Calculated properties

a-SiOCN (11 at.% H, Si40O40N18C10H14 supercell), reaction Si-N + H2O → Si-OH + H-N of one molecule with one Si-N bond, at one 1.75 Å bond picked for a low product, with the attacked Si bonded to 2 O and 2 N, and the leaving N to 3 Si at angles of 125° and 126° to the bond, with the molecule beside it, before it reacts / r²SCAN+rVV10 (remark: the glass is a bond-switching model) / d(Si–N) between the attacked and leaving atoms: 1.76 Å / Si–O_mol distance at the attacked Si: 3.51 Å / d(O_molecule–H_transferred): 0.97 Å / N(leaving)–H(transferred) distance: 4.62 Å
amorphous hydrogenated silicon carbonitride (a-SiCN:H) containing 39 at.% hydrogen (Si36N22C28H54 model), reaction Si-N + HBr → Si-Br + H-N of one molecule with one Si-N bond, at one 1.76 Å bond picked for a low transition state, with the attacked Si bonded to 1 H, 1 N and 2 C, and the leaving N to 3 Si at angles of 112° and 128° to the bond, at the transition state / r²SCAN+rVV10 (remark: the glass is a bond-switching model; a higher saddle may lie on the way) / d(Si–N) between the attacked and leaving atoms: 2.10 Å / Si–Br_mol distance at the attacked Si: 2.71 Å / d(Br_molecule–H_transferred): 2.20 Å / N(leaving)–H(transferred) distance: 1.03 Å
vitreous Si2N2O, reaction Si-N + HF → Si-F + H-N of one molecule with one Si-N bond, at one 1.75 Å bond picked as typical, with the attacked Si bonded to 1 O and 3 N, and the leaving N to 3 Si at angles of 87° and 134° to the bond, in the product / r²SCAN+rVV10 (remark: a learned potential made the glass; other bonds change too) / d(Si–N) between the attacked and leaving atoms: 2.93 Å / Si–F_mol distance at the attacked Si: 1.67 Å / d(F_molecule–H_transferred): 3.78 Å / N(leaving)–H(transferred) distance: 1.03 Å
a-SiBCN (8 at.% H, Si28B24N54C8H10 supercell), reaction Si-N + H2O → Si-OH + H-N of one molecule with one Si-N bond, initial state with the molecule next to one 1.84 Å bond chosen for a low-lying saddle point, target Si bound to 4 N, departing N bound to 3 Si at 108° and 129° from the bond / r²SCAN+rVV10 (remark: the glass is a bond-switching model) / d(Si–N) between the attacked and leaving atoms: 1.87 Å / Si–O_mol distance at the attacked Si: 2.20 Å / d(O_molecule–H_transferred): 0.97 Å / N(leaving)–H(transferred) distance: 2.96 Å
Si-rich a-SiN:H with 13 at.% H (Si52N56H16 model), reaction Si-N + NH3 → Si-NH2 + H-N of one molecule with one Si-N bond, in the reaction product formed at one typical 1.75 Å bond, where the attacked Si had 4 N ligands and the departing N bound 3 Si at 118° and 127° to that bond / r²SCAN+rVV10 (remark: the glass is a bond-switching model; the attacked bond doesn't fully break) / d(Si–N) between the attacked and leaving atoms: 1.94 Å / Si–N_mol distance at the attacked Si: 1.75 Å / d(N_molecule–H_transferred): 3.33 Å / N(leaving)–H(transferred) distance: 1.03 Å
hydrogenated amorphous silicon nitride (SiN:H) with 20% H (modelled as Si44N62H26), reaction Si-N + HF → Si-F + H-N of one molecule with one Si-N bond, at one 1.78 Å bond picked for a low transition state, with the attacked Si bonded to 4 N, and the leaving N to 1 H and 2 Si at angles of 112° and 133° to the bond, in the product / r²SCAN+rVV10 (remark: the glass is a bond-switching model; the attacked bond doesn't fully break) / d(Si–N) between the attacked and leaving atoms: 2.03 Å / Si–F_mol distance at the attacked Si: 1.72 Å / d(F_molecule–H_transferred): 1.99 Å / N(leaving)–H(transferred) distance: 1.03 Å
amorphous Si3N4, reaction Si-N + H2S → Si-SH + H-N of one molecule with one Si-N bond, at one 1.78 Å bond picked for a low transition state, with the attacked Si bonded to 4 N, and the leaving N to 3 Si at angles of 116° and 125° to the bond, in the product / r²SCAN+rVV10 (remark: a learned potential made the glass; other bonds change too; the molecule splits at another bond first; the attacked bond doesn't fully break) / d(Si–N) between the attacked and leaving atoms: 2.13 Å / Si–S_mol distance at the attacked Si: 2.28 Å / d(S_molecule–H_transferred): 2.34 Å / N(leaving)–H(transferred) distance: 1.03 Å
vitreous Hf2Si2O5N2, reaction Si-N + HF → Si-F + H-N of one molecule with one Si-N bond, at one 1.68 Å bond picked as typical, with the attacked Si bonded to 3 O and 1 N, and the leaving N to 2 Si and 1 Hf at angles of 117° and 121° to the bond, in the product / r²SCAN+rVV10 (remark: a learned potential made the glass; other bonds change too; the molecule splits at another bond first) / d(Si–N) between the attacked and leaving atoms: 4.06 Å / Si–F_mol distance at the attacked Si: 1.62 Å / d(F_molecule–H_transferred): 3.36 Å / N(leaving)–H(transferred) distance: 1.02 Å
amorphous Si4O5N2, reaction Si-N + HF → Si-F + H-N of one molecule with one Si-N bond, at one 1.73 Å bond picked as typical, with the attacked Si bonded to 2 O and 2 N, and the leaving N to 3 Si at angles of 131° and 131° to the bond, at the transition state / r²SCAN+rVV10 (remark: a learned potential made the glass; the highest of 2 saddles; the attacked bond doesn't fully break; a higher saddle may lie on the way) / d(Si–N) between the attacked and leaving atoms: 1.84 Å / Si–F_mol distance at the attacked Si: 2.06 Å / d(F_molecule–H_transferred): 1.52 Å / N(leaving)–H(transferred) distance: 1.08 Å
amorphous hydrogenated silicon carbonitride (a-SiCN:H) containing 21 at.% hydrogen (Si46N32C26H28 model), reaction Si-N + H2O → Si-OH + H-N of one molecule with one Si-N bond, at one 1.84 Å bond picked for a low transition state, with the attacked Si bonded to 1 N and 3 C, and the leaving N to 3 Si at angles of 84° and 132° to the bond, with the molecule beside it, before it reacts / r²SCAN+rVV10 (remark: the glass is a bond-switching model) / d(Si–N) between the attacked and leaving atoms: 1.84 Å / Si–O_mol distance at the attacked Si: 3.49 Å / d(O_molecule–H_transferred): 0.98 Å / N(leaving)–H(transferred) distance: 3.07 Å